Simulation summary

AlSn2 (I4/mmm) | PET-OMat-S (machine-learned potential) (remark: without LO-TO splitting) | highest-frequency Γ mode without LO–TO splitting 188 cm⁻¹
InN2Y (R-3m) | PBE (remark: without LO-TO splitting) | highest-frequency Γ mode without LO–TO splitting 528 cm⁻¹
AlCl3 (C2/m), (001) in-plane biaxial strain of +1% | PBE+D3(BJ) (remark: without LO-TO splitting) | highest-frequency Γ mode without LO–TO splitting 436 cm⁻¹
Al2CoRu (P4/mmm) | LDA (remark: without LO-TO splitting) | highest-frequency Γ mode without LO–TO splitting 394 cm⁻¹